Simulation summary

crystal  symmetry  functional  logarithmic derivative of the magnetic moment with respect to volume  bulk modulus [GPa]
MoCr3  Fm-3m  DFT-r2SCAN  2.15  150